First-principles data

- NbVO5 in Cm, +2.4% biaxial (010) strain at constant perpendicular cell length: DFT (PBEsol) mean distance to the nearest neighbour 1.761 Å, longest distance from V to its first shell of neighbours 2.103 Å